Relaxed structures from a DFT study of an ordered monolayer of the phosphonic acid C11H25O4P (R-PO(OH)2 → RPO3H* + ½ H2, R = 11-hydroxyundecyl) on bare Ag(111)

They can include metastable forms, forms that only their symmetry keeps from distorting, and reference structures, such as a clean host or a free molecule. Many lattices were held, and may come from another functional. Learned potentials proposed many of the starting structures, and made any amorphous part.

A slab (16 Ag, 11 C, 24 H, 4 O and 1 P atoms), relaxed in rev-vdW-DF2 with the first 8 atoms held:
56
Lattice="-5.7651 0 0 0 -4.9927 0 0 0 42" pbc="T T F"
Ag -2.882 -3.328 1
Ag 0 -3.328 1
Ag -4.324 -0.832 1
Ag -1.441 -0.832 1
Ag -4.324 -4.161 3.354
Ag -1.441 -4.161 3.354
Ag -2.883 -1.664 3.354
Ag 0 -1.664 3.354
Ag -5.761 -4.984 5.718
Ag -2.883 -4.976 5.731
Ag -4.331 -2.485 5.724
Ag -1.445 -2.467 5.726
Ag -5.759 -3.28 8.011
Ag -2.884 -3.31 8.066
Ag -4.278 -0.831 8.065
Ag -1.435 -0.817 8.086
O -0.721 -4.26 9.991
O -4.615 -1.022 10.375
H -4.477 -2.636 10.832
P -5.322 -4.744 10.872
O -4.209 -3.6 10.99
H -1.136 -1.935 11.897
H -2.249 -0.592 12.15
C -0.175 -0.079 12.534
C -1.345 -1.075 12.563
H -0.463 -4.111 12.996
H -5.082 -0.467 13.113
H -2.664 -3.378 13.4
H -3.712 -2.035 13.838
C -1.596 -1.58 13.985
C -2.771 -2.548 14.123
H -0.675 -2.081 14.35
H -1.749 -0.717 14.663
H -3.977 -4.898 15.017
H -5.015 -3.545 15.474
C -2.898 -3.1 15.544
C -4.069 -4.061 15.735
H -1.955 -3.618 15.813
H -2.991 -2.26 16.259
H -5.267 -1.417 16.588
H -0.529 -0.056 17.033
C -4.18 -4.627 17.152
C -5.363 -0.587 17.315
H -3.241 -0.168 17.401
H -4.26 -3.799 17.882
H -0.849 -2.925 18.084
H -1.888 -1.56 18.508
C -5.524 -1.168 18.721
C -0.97 -2.099 18.813
H -4.608 -1.719 19.01
H -5.621 -0.345 19.456
H -2.197 -4.305 19.647
O -2.357 -3.545 20.238
C -1.199 -2.692 20.198
H -0.295 -3.236 20.539
H -1.4 -1.896 20.933
